Simulation summary

Hg₃CdSe₄ (mercury cadmium selenide) [No. 160] was studied in Stillinger-Weber (force field), where its average volume per atom equals 28.0 Å³ per atom.